crystal & space group & case & theory & remark & result \\
\hline
m-HfO$_2$ & - & C–Ta defect pair (C$_\text{O}$–Ta$_\text{Hf}$), lowest-energy configuration for each charge state & r²SCAN & one charge would lose its carrier to a band; not checked against measurements & E(-/2-) - E$_{VBM}$ 4.73 eV; pressure coefficient of ε(-1/-2) − E$_V$ 25 meV/GPa; ∂(E$_{CBM}$ − ε(-1/-2))/∂P -19 meV/GPa \\
4H-SiC & P63mc & P on C's site next to Ti on Si's site, on the quasi-cubic site of C and the quasi-cubic site of Si, net spin 0 μB at charge +1 and 1 μB at charge 0 & HISS & this method missed its lab check & E(+/0) - E$_{VBM}$ 2.46 eV; E$_{CBM}$ - E(+/0) 1.22 eV \\